Calculations on an O atom (bonded to 1 In and 2 Zn; to 1 In and 3 Zn without the defect; 3.51 Å from the defect) at interstitial H (charge +1; as a hydroxyl; nearest metals Zn at 2.5 Å, In at 2.6 Å, Ga at 2.7 Å, In at 2.8 Å and Zn at 2.9 Å) in amorphous InGaZnO_x (In/Ga/Zn molar ratio 1/1/4) with r2SCAN (remark: not checked against measurements; a learned potential made the glass; without the cell's charged background, about 0.2 eV higher per unit of positive charge; with the core hole its sign may differ) yield an initial-state O 1s binding-energy shift (relative to its element's mean in the defect-free film) of -0.61 eV and an initial-state O 1s binding-energy shift (relative to the same atom without the defect) of -0.85 eV.
Calculations on gaseous InCl(NiPr2) (name: chloro(diisopropylamido)indium) with ωB97M-V//ωB97X-D3(BJ) (remark: not checked against measurements) yield an adiabatic electron affinity of 2.55 eV.
With RPBE-D3(0) on r²SCAN+rVV10 geometries, we obtain for a single Ne atom on a freestanding 1H-MoS$_2$ monolayer with one S vacancy in the top surface (remark: r2SCAN+rVV10 missed its lab check on the few such cases measured) an adsorption energy (in its physisorption well on the upper side, negative if bound) of -0.053 eV.
With ωB97M-V//r²SCAN+rVV10, we obtain for the reaction O-H* + MoOCl4 → O-MoCl4(OH)* on hydroxylated α-cristobalite SiO$_2$(101) (4.9 single silanols/nm²) (surface cell area 1.63 nm²) (remark: r2SCAN+rVV10 missed its lab check on barriers; a higher saddle may lie on the way) an activation barrier (from the adsorbed state) of 1.02 eV and a transition-state energy (relative to the separated reactants) of 0.05 eV.
Calculations on the reaction of MoI* with H* forming Mo* and HI* on Mo(321) with rev-vdW-DF2 (remark: this method puts whole depositions too far uphill) yield a reaction energy (each species adsorbed separately) of 2.55 eV.
With HSE06//r²SCAN+rVV10, we obtain for rearranged bare β-Ga$_2$O$_3$(010) after HCl adsorption to a coverage of 15.3 nm⁻² (1.37 nm² supercell) (remark: a rebuilt layer, which a real surface needn't reach) a highest occupied level of the slab's upper half (relative to vacuum) of -8.47 eV and a lowest unoccupied level of the slab's upper half (relative to vacuum) of -3.48 eV.
With r²SCAN-D4//ωB97X-D3(BJ), we obtain for electron attachment to an isolated HfCl(OH)$_2$ molecule with dissociation into neutral HfCl(OH) and the OH⁻ anion (remark: not checked against measurements; the spin-orbit correction may lower a closed shell slightly too much) a thermochemical threshold energy at 0 K of 4.13 eV.
With rev-vdW-DF2, we obtain for an ordered monolayer of the thiol C8H18S (R-SH → RS* + H*, R = octyl, H* on a surface anion) on ($\bar{1}$11) face of bare monoclinic ZrO$_2$ (2.25 molecules/nm², 1 per cell) (remark: not checked against measurements) a reaction energy per molecule (from the uncoated surface and the gas, negative if favourable) of -2.06 eV and a reaction energy per area (from the uncoated surface and the gas, negative if favourable) of -4.7 eV/nm².
With HSE06 on r²SCAN+rVV10 geometries, we obtain for a free-standing (100) film of 6 cation layers cut from polar orthorhombic (Pca21) Hf0.5Zr0.5O2 (polar axis c, Hf and Zr in alternate planes, at -1.5% biaxial strain, bare) (remark: not checked against measurements; the k-mesh can miss a band edge) an electron affinity (from the bulk band edge, polarization's positive face) of 2.90 eV and an electron affinity (from the bulk band edge, polarization's negative face) of 3.09 eV.
Calculations on SiGe (F-43m) with P on 0.926% of the Si sites (2.2×10²⁰ cm⁻³) (ordered alloy, periodic array of neutral dopants, at the undoped r2SCAN lattice, no spin-orbit coupling) with LAK on r²SCAN geometries (remark: not checked against measurements) yield a Fermi level above the conduction band edge (undoped host with as many electrons in rigid bands) of 0.103 eV and a density of states at the Fermi level (undoped host with as many electrons in rigid bands) of 3.3e+21 per eV per cm³.
With rev-vdW-DF2//r²SCAN+rVV10, we obtain for the reaction PH3(g) → PH2* + H* (dissociative adsorption) at the two atoms of one dimer (bare Si and bare Si) on clean, fully strained Si$_{0.5}$Ge$_{0.5}$(001)-2×1, lattice-matched in plane to Si (strain −2.0%) (2.36 nm² supercell) (remark: r2SCAN+rVV10 missed its lab check on barriers; one random arrangement of the alloy) an activation barrier (from the adsorbed state) of 0.87 eV, a transition-state energy (relative to the separated reactants) of -0.31 eV and a reverse barrier of 1.70 eV.
Calculations on a Ga atom (bonded to 4 O; 3.74 Å from the defect) at an O vacancy (charge 0; the missing O was bonded to 2 In, 1 Ga and 1 Zn; nearest metals Ga at 1.4 Å, In at 2.0 Å, Zn at 2.5 Å, In at 2.7 Å and Zn at 3.2 Å) in amorphous InGaZnO$_4$ with HSE06 on r²SCAN geometries (remark: such values missed their lab check; a learned potential made the glass) yield a quadrupole coupling C_Q of ⁷¹Ga of 21.3 MHz.
Calculations on Si(100)-(2×1), with one H on each dimer atom, after adsorbing 2.5 HCl per nm² (1.18 nm² cell) with r²SCAN+rVV10 (remark: a rebuilt layer, which a real surface needn't reach) yield a mean Bader charge before the modification (surface Si bonded to 1 H of the added atoms) of 0.45 e, a mean Bader charge after the modification (surface Si bonded to 1 H of the added atoms) of 1.18 e, a mean length of the intact back bonds to Si before the modification (surface Si bonded to 1 H of the added atoms) of 2.358 Å and a mean length of the intact back bonds to Si after the modification (surface Si bonded to 1 H of the added atoms) of 2.343 Å.
Calculations on the breaking of the Si-N bond by H$_2$F$_3$⁻(aq) in SiN_x modeled as the cluster Si(OH)$_3$-N(SiH$_3$)$_2$ (plus 3 explicit H2O, etchant conc. 1 M, proceeding associatively) with ωB97M-V/SMD//B3LYP-D4 (remark: this method missed its lab check; ωB97M-V's Si-N barriers are far below those from measured etch rates) yield a Gibbs energy barrier at 25 °C (largest rise from the reactants or any minimum reached first) of 50.2 kJ/mol, a log10 of the Eyring rate per bond in s⁻¹ (25 °C, 1 mol/L of etchant) of 4.0 and a log10 of the second-order Eyring rate constant per bond in L mol⁻¹ s⁻¹ (25 °C, dilute limit) of 4.0.
Calculations on the reaction Hf(N(CH3)2)2N* → Hf(N(CH3)2)N* + N(CH3)2* on Hf/N-terminated HfN(100) with harmonic transition-state theory on optB88-vdW//rev-vdW-DF2 (remark: the same calculation in rev-vdW-DF2 missed its lab check on barriers; the saddle has no imaginary mode on a rigid slab; the program warned about an electronic state) yield a log10 of the forward rate constant in s⁻¹ (200 °C) of -1.5, a log10 of the forward rate constant in s⁻¹ (300 °C) of 1.0 and a log10 of the forward rate constant in s⁻¹ (400 °C) of 2.8.
Calculations on [MoO$_2$(C$_4$H$_5$O$_6$)(OH)(H$_2$O)] = [MoO$_2$(C$_4$H$_4$O$_6$)(OH)(H$_2$O)]⁻ + H⁺ in aqueous solution (ligand, in any protonation state: L-tartrate) with DLPNO-CCSD(T)/CBS//B3LYP-D4 plus ωB97M-V/SMD solvation with no outer waters and a literature proton hydration energy (remark: the same calculation in ωB97M-V/SMD missed its lab check; the method's mean absolute error on like measurements is 4.4 log units) yield a pKa at 25 °C of -0.1.
With optB88-vdW//r²SCAN+rVV10, we obtain for the reaction [C2H5O]* + MoO2Cl2 → Cl* + [C2H5O]MoO2Cl at a full inhibitor layer of ethanol (bound by EtOH + OH* → C2H5O* + H2O; 4.7 per nm²), less one molecule per cell, on amorphous Ta2O5 with 4.7 OH per nm² (1.27 nm² cell) (remark: not checked against measurements; one patch of a glass that a learned potential made; the slab has a lower form) a reaction energy (from the separated reactants to the separated products) of 0.18 eV.
Calculations on the aqueous GeH(GeH$_3$)$_2$-SiH$_3$ + HF$_2$⁻ reaction (Ge–Si cleavage, SiGe cluster model) (1 M etchant, +3 explicit H2O, direct reaction, no adduct formed) with r²SCAN-D4/SMD//B3LYP-D4 (remark: this method missed its lab check) yield a Gibbs energy of the reactant complex relative to the separated reactants (25 °C) of 31.4 kJ/mol, a Gibbs energy of the intermediate relative to the separated reactants (with the bond broken and a new group on the center, 25 °C) of 180.7 kJ/mol, a Gibbs energy of the second transition state relative to the separated reactants (Ge-O forms and 2 H transfers, 25 °C) of 172.0 kJ/mol and a Gibbs energy of the product complex relative to the separated reactants (25 °C) of 37.6 kJ/mol.
Calculations on a Zn atom (bonded to 4 O; 2.44 Å from the defect) at interstitial H (charge +1; as a hydroxyl; nearest metals Ga at 2.3 Å, Zn at 2.4 Å, Ga at 2.5 Å, Zn at 2.7 Å and Ga at 2.9 Å) in amorphous InGaZnO_x (In/Ga/Zn molar ratio 1/2/1) with LAK on r²SCAN geometries (remark: such values missed their lab check; a learned potential made the glass) yield a quadrupole coupling C_Q of ⁶⁷Zn of 21.7 MHz.
With PBEsol on r²SCAN geometries, we obtain for Ni dissolved in titanium disilicide in Fddd, No. 70 (rich limits from the elemental reference phases or the onset of spontaneous vacancy formation, neglecting secondary compound phases) (remark: not checked against measurements) an equilibrium activation energy of diffusion as an interstitial, from its most stable site (Ti-rich) of 2.13 eV and an equilibrium activation energy of diffusion as an interstitial, from its most stable site (Si-rich) of 2.39 eV.
Calculations on the vacancy-O pair (VSi–OC) in zinc-blende silicon carbide (3C polytype, charge 0, spin 1, about C3v symmetry, nucleus: O with 3 Si at 1.83 Å, part of the defect, 3.46 Å from the atom with the most spin) with r²SCAN on HSE06 geometries (remark: in a test radical the isotropic part was over 25% off the all-electron value) yield an isotropic ¹⁷O hyperfine coupling a of 4.28 MHz and an axial ¹⁷O hyperfine coupling b (A∥ = a + 2b) of 0.06 MHz.
Calculations on wurtzite AlN with Ca on 16.7% of the cation sites and Hf on 16.7% of the cation sites ((0001) film at +2% biaxial strain, one quasi-random Al32Ca8Hf8N48 cell) with LDA (remark: not checked against measurements) yield a longitudinal sound speed along c at open circuit of 6.92 km/s.
With PBEsol, we obtain for the band of the antisymmetric C-H stretch of CH3 bonded to Si (mixed with the antisymmetric C-H stretch of CH3 bonded to N; 5 modes per cell) at the reacting site after the step O-H* + SiMe2(NMe2)2 → O-SiMe2(NMe2)* + HNMe2 on ($\bar{1}$11) facet of monoclinic HfO$_2$ hydroxylated to 2.3 terminal and 2.3 bridging OH sites per nm² (1.3 nm² surface cell) (remark: not checked against measurements; the product may have lower forms) an infrared intensity (per cell, field normal to the surface) of 7.2 km/mol.
With transition-state theory on HSE06-D3(BJ)//r²SCAN+rVV10, we obtain for the reaction O-H* + MoCl5 → O-MoCl4* + HCl at a full inhibitor layer of butylphosphonic acid (bound by BuPO3H2 + OH* → PC4H10O3* + H2O; 3.4 per nm²), less one molecule per cell, on amorphous TiO$_2$ surface bearing 4.1 OH groups per nm² (10 Pa gas pressure, 1.46 nm² cell) (remark: not checked against measurements; from a constrained structure, not a true saddle; one patch of a glass that a learned potential made; the reference layer relaxed to a lower form; with estimated vibrations) a log10 of the rate constant of the reaction from the adsorbed state in s⁻¹ (400 °C) of -0.5.
Calculations on a stack of α-In2Se3-type In2S3 (fourfold side down), α-In2Se3-type In2S3 (fourfold side up) and α-In2Se3-type In2S3 (fourfold side up) (bottom to top) in AbBcA BaCcB CbAaC stacking (site order: bottom to top, uppercase = anion) with optB86b-vdW (remark: not checked against measurements; rough, as the gap is nearly or fully closed) yield an interlayer binding energy (per interface) of 19.70 meV/Å², an electrostatic potential step (vacuum above minus below) of 1044.4 mV and an out-of-plane 2D polarization (positive upward) of 9.247 pC/m.
With r²SCAN+rVV10//rev-vdW-DF2, we obtain for detachment of the CCHCHCHCH ring from Ru(cyclo[CCHCHCHCH])(C$_2$H$_5$)(CO)$_2$* on Ru(10$\bar{1}$5), with the ring and Ru(C$_2$H$_5$)(CO)$_2$ both remaining adsorbed (remark: this method puts whole depositions too far uphill) a reaction energy (each species adsorbed separately) of -0.80 eV.
Calculations on the reactant complex of the gas-phase abstraction Pt(acac)2 + H → Pt(CH3C(O)CHC(CH2)O)(acac) + H2 (doublet; acac: acetylacetonate) with ωB97X-D3(BJ) yield an entropy at 298 K and 1 bar relative to the separated reactants of -91.2 J/(mol K), a Pt-H distance (additional bond between the two reactants) of 1.77 Å, a Pt-H Mayer bond order (additional bond between the two reactants) of 0.69, a total Hirshfeld charge on the first reactant's atoms of 0.14 e and a net spin population on the first reactant's atoms of 0.59.
With r²SCAN+rVV10, we obtain for polar orthorhombic (Pca21) Hf0.5Zr0.5O2 with Ga on 6.25% of the cation sites and compensating vacancies on 1.56% of the O sites ((001) film at -2% biaxial strain, one quasi-random Hf15Zr15Ga2O63 cell, lowest unconstrained path found for polarization reversal in 32 formula units) (remark: not checked against measurements; the path passes a structure below both polar states) a switching barrier of 31.7 meV per formula unit.
Calculations on wz-AlN:Be,Ge with 12.5% Be and 12.5% Ge as percentages of all cation sites (cell and ions relaxed to zero stress, single Al$_{36}$Be$_6$Ge$_6$N$_{48}$ SQS cell) with HSE06 (remark: the same calculation in r2SCAN+rVV10 missed its lab check) yield an optical permittivity perpendicular to c of 4.32 and an optical permittivity along c of 4.52.
Calculations on gaseous Mn(CO)3⁻ (triplet, anion of: tricarbonylmanganese) with B2GP-PLYP-D3(BJ)//ωB97X-D3(BJ) (remark: a ground state's spin is unsure) yield an electronic energy of the quintet relative to the triplet of 0.36 eV.
Calculations on PtHg$_2$ in P4/mmm, No. 123 (r2SCAN-optimized geometry) with r2SCAN (remark: the lattice has imaginary phonons at 295 K in one or more functionals) yield a ballistic conductance per area (across the (001) plane) of 0.536 ×10¹⁵ S/m², a ballistic conductance per area (across the (100) plane) of 0.540 ×10¹⁵ S/m², a ballistic conductance per area (across the (110) plane) of 0.663 ×10¹⁵ S/m², a ballistic conductance per area (across the (101) plane) of 0.500 ×10¹⁵ S/m² and a ballistic conductance per area (across the (111) plane) of 0.486 ×10¹⁵ S/m².
With RPBE//rev-vdW-DF2, we obtain for HN(CH$_3$)$_2$(ads) → CH$_3$NHCH$_2$(ads) + H(ads) on the Ni(111) surface an activation barrier from the adsorbed reactant of 1.05 eV and an energy of the transition state relative to the gas-phase reactant of 0.76 eV.